Calculated properties

Calculations on polar o-phase HfO2 with Zr replacing 75% of the cations plane by plane, in adjacent cation planes normal to its b axis (shift-across path via Pbcm (O crosses the cation planes), homogeneous reversal, Zr24Hf8O64 cell, zero stress) with DFT-LDA (remark: the same calculation in r2SCAN+rVV10 missed its lab check; real films switch at far lower fields) yield an intrinsic coercive field from the path's steepest slope (forward) of 15.3 MV/cm and an intrinsic coercive field from the path's steepest slope (backward) of 15.3 MV/cm.
With r2SCAN+rVV10, we obtain for BCl3 adsorbed on dimerized Si(100)-(2×1) surface saturated with one H atom per dimer atom (slab cell with a surface area of 1.18 nm²) (remark: not checked against measurements) a molecular adsorption energy (negative if bound) of -0.26 eV.
With ωB97M-V//PBE0-D3(BJ), we obtain for the gas-phase reaction [BCl2(NMe2)]2 → 2 BCl2(NMe2) (remark: not checked against measurements) a dissociation enthalpy at 298 K of 67.5 kJ/mol, a Gibbs energy of reaction at 298 K and 1 bar of -3 kJ/mol, a Gibbs energy of reaction at 500 K and 1 bar of -50 kJ/mol and a Gibbs energy of reaction at 700 K and 1 bar of -96 kJ/mol.
With r2SCAN+rVV10 with HSE06 band edges, we obtain for the point defect Ge_As in ordered In0.75Al0.25As (P-43m) (alloy with ordered site occupancies) (remark: this method missed its lab check) a highest stable charge of 0.00 e and a lowest stable charge of -1 e.
Calculations on the gas-phase dissociative ionization e⁻ + RuCpMe(CO)2 → RuMe(CO)2 + Cp⁺ + 2 e⁻ with r2SCAN-D4//ωB97X-D3(BJ) (remark: not checked against measurements) yield a thermochemical threshold energy at 0 K of 12.25 eV.
Calculations on the reaction O-[C6H12BO2]* + MoO2Cl2 → O-MoOCl2(O[C6H12BO2])* at a full inhibitor layer of pinacolborane (bound by HBpin + H* → BC6H12O2* + H2; 2.8 per nm²) on amorphous SiO2 with 4.1 OH per nm² (1.45 nm² cell) with optB88-vdW//r2SCAN+rVV10 (remark: not checked against measurements; one patch of a glass that a learned potential made; the reference layer relaxed to a lower form; the slab has a lower form) yield a reaction energy (from the separated reactants to the adsorbed products) of -0.30 eV.
Calculations on an O atom (bonded to 2 Ga and 1 Zn at 1.81 to 1.99 Å) in gallium zinc oxide (amorphous, 5 Ga per 1 Zn) (pristine, quenched model 2) with DFT (r2SCAN) (remark: such values missed their lab check; a learned potential made the glass) yield a quadrupole coupling C_Q of ¹⁷O of 5.61 MHz and a field-gradient asymmetry η of 0.48.
Calculations on monoclinic P21/c Hf0.5Zr0.5O2 with 6.25% cation-site Cr doping and 1.56% of O sites vacant for charge compensation (zero pressure, one Hf15Zr15Cr2O63 SQS) with r2SCAN+rVV10 yield an effective coordination number of Cr of 5.3, a mean bond length of Cr of 1.998 Å, an effective coordination number of Hf of 6.7, a mean bond length of Hf of 2.124 Å, an effective coordination number of Zr of 6.6 and a mean bond length of Zr of 2.132 Å.
Calculations on Hf(HCl)NCl3* on Hf/N-terminated HfN(100) with rev-vdW-DF2 (remark: the program warned about an electronic state) yield a net Bader charge on the adsorbate of -1.45 e, a work function change on adsorption (one adsorbate per 1.03 nm²) of 0.74 eV and a highest harmonic wavenumber of the adsorbate of 2609 cm-1.
With r2SCAN+rVV10, we obtain for the reaction Si-C + H2 → Si-H + H-C of one molecule with one Si-C bond in non-crystalline SiOCN with 11 atom % H (represented by Si40O40N18C10H14) (at one 1.83 Å bond picked as typical, with the attacked Si bonded to 1 O, 1 N and 2 C, and the leaving C to 4 Si at angles of 105°, 107° and 117° to the bond) (remark: the glass is a bond-switching model; other bonds change too) a zero-point correction to the transition-state energy (relative to the free gas and the empty glass) of 0.16 eV.
With PBE0-D3(BJ)//ωB97X-D3(BJ), we obtain for the gas-phase dissociation PMe2(NCO) → PMe(NCO) + CH3 (remark: not checked against measurements) a bond dissociation energy at 0 K of 2.93 eV.
Calculations on the gas-phase reaction Ti(nPr)4 → TiH(nPr)3 + propene with CCSD(T)//ωB97M-V (remark: not checked against measurements; the saddle lies below the separated products) yield an activation enthalpy at 298 K (one step) of 106.9 kJ/mol.
With r2SCAN+rVV10, we obtain for a surface Ru atom (bonded to 9 Ru, and to Hf of the adsorbate; 1.2 Å below the adsorbate-free surface's top heavy atom) beside the adsorbed product of the step HfCl4 → HfCl3* + Cl* on 0.25 ML O(hcp)/Ru(0001)-(2×2) (adsorption density 0.99 nm⁻²) (remark: the product may have lower forms) a shortest bond length Ru-Ru of 2.53 Å, a longest bond length Ru-Ru of 2.79 Å and a bond length Ru-Hf (to the adsorbate) of 2.74 Å.
With DD-r2SCAN, we obtain for the point defect Mn_Ge in germanium-I (total magnetic moment 4 μB for q = -1 and 5 μB for q = -2) (remark: such barriers missed their lab check, and real ones can be far lower) a classical capture barrier from the configuration-coordinate curves (electron capture at charge -1) of 0.20 eV, a Marcus capture barrier (electron capture at charge -1) of 0.28 eV and a Marcus capture barrier (hole capture at charge -2) of 0.64 eV.
With r2SCAN on r2SCAN+rVV10 geometries, we obtain for a surface Ga atom (bonded to 3 As, and to Cl of the adsorbate; 0.5 Å below the adsorbate-free surface's top heavy atom) beside intact adsorbed HfCl4 on clean (110) surface of GaAs (adsorption density 0.74 nm⁻²) a Bader charge of Ga (ground state) of 0.76 e and a Bader charge of Ga (with the core hole, counting its charge) of 0.71 e.
With rev-vdW-DF2, we obtain for the reaction Mo((CH3)3CN)2(N(CH3)2)2* → Mo((CH3)3CN)(N(CH3)2)2* + (CH3)3CN* on Si-terminated tetragonal MoSi2(112) precovered with 15.7 Si per nm² (1.65 nm² cell) (remark: this method missed its lab check on clean surfaces' barriers; the surface itself rearranges; the layer rearranges into a lower form than its reference; the search may have missed a lower arrangement of the layer; the layer is metastable; only an estimate, as no saddle converged) an activation barrier from the adsorbed reactant of 1.28 eV and an energy of the transition state relative to the gas-phase reactant of -1.50 eV.
With LAK on r2SCAN+rVV10 geometries, we obtain for 2H-WSe2 (space group P63/mmc) with Ta replacing 4.17% of the W atoms (6.7×10²⁰ cm⁻³) (layered bulk, neutral dopants in a periodic supercell, undoped r2SCAN+rVV10 lattice parameters, without SOC) (remark: not checked against measurements) a number of free holes per dopant of 1.
Calculations on the reaction Hf(OtBu)4 → Hf(OtBu)3* + OtBu* (Hf(OtBu)4 = tetrakis(tert-butoxo)hafnium) at a full inhibitor layer of pyridine (bound by pyridine → C5H4N* + ½ H2; 4.7 per nm²), less one molecule per cell, on pristine W(110) (10 Pa gas pressure, 1.48 nm² cell) with transition-state theory on r2SCAN+rVV10 (remark: not checked against measurements; from a constrained structure, not a true saddle; the inhibitors move aside, over an unknown barrier; with estimated vibrations) yield a log10 of the prefactor of the reaction from the adsorbed state in s⁻¹ (250 °C) of 9.8 and a log10 of the rate constant of the reaction from the adsorbed state in s⁻¹ (250 °C) of -21.4.
With ωB97X-D3(BJ), we obtain for gaseous ScCl3(OH2)⁺ (doublet, cation of: aquatrichloroscandium) a zero-point energy of 0.779 eV, a lowest harmonic wavenumber of 53 cm-1 and a highest harmonic wavenumber of 3834 cm-1.
With HSE06-D3(BJ)//r2SCAN+rVV10, we obtain for the reaction Zn(acac)2* + 2 H* (on O) → Zn vacancy holding 2 H + Zn(acac)2(g) at a top Zn atom (originally bonded to 3 O) on bare wurtzite ZnO(10-10) (1.34 nm² cell) (remark: not checked against measurements; a state may be metastable; crowded by its periodic images) a desorption energy of the etch product of 3.19 eV.
With CCSD(T)//PBE0-D3(BJ), we obtain for the gas-phase reaction Sn(NMe2)2 → SnH(NMe2) + MeN=CH2 (remark: not checked against measurements) an activation enthalpy at 298 K (one step) of 141.9 kJ/mol.
Calculations on W(CH3)6(a) + H(a) → W(CH3)5(a) + CH4(a) on tetragonal WSi2(112) (Si-terminated) with rev-vdW-DF2 (remark: this method missed its lab check) yield an activation barrier from the separately adsorbed reactants of 0.93 eV.
With r2SCAN-D4//ωB97X-D3(BJ), we obtain for the gas-phase dissociative ionization e⁻ + BH3(SMe2) → BH2(SMe2)⁺ + H + 2 e⁻ (remark: not checked against measurements) a thermochemical threshold energy at 0 K of 9.87 eV.
Calculations on an H atom (neighbours Zn at 1.70 Å (which has 4 O), In at 2.41 Å (4 O); nearest O at 2.34 and 2.62 Å) at an O vacancy holding two H (charge +1; as two H on metals; the missing O was bonded to 3 In; nearest metals In at 2.1 Å, In at 2.1 Å, In at 2.2 Å, Zn at 3.3 Å and Zn at 3.4 Å) in indium zinc oxide (amorphous, 5 In per 1 Zn) with LAK on r2SCAN geometries (remark: a learned potential made the glass; the structure isn't a minimum in HSE06; this form is never the stable one in HSE06) yield a net s spin on the atom (in its PAW sphere) of 0.174 electrons.